Computed values

Ba2SrTe2 (P4/mbm) / DFT-HSE06 / theoretical VBM–CBM gap 0.00 eV
Pr2USe5 (Pnma) / DFT-HSE06 (remark: 4f levels left out) / theoretical VBM–CBM gap 1.43 eV